Simulation summary

## conversion of adsorbed Ti(N(CH₃)₂)2(NH₃)Cl₂ into adsorbed Ti(N(CH₃)₂)2(NH₂)Cl₂ plus adsorbed H on the (100) surface of TiN terminated by both N and Ti
RPBE//rev-vdW-DF2 results
remark: this method puts whole depositions too far uphill
ΔEr (each adsorbed species calculated separately): 0.45 eV